{"formula": "Pnma Ir3Si4(100) on F-43m ZnSe(100)", "xc": "r²SCAN+rVV10", "shortest nearest-neighbour distance across the interface [Å]": 2.47, "dipole-induced potential shift at the interface [eV]": 0.30}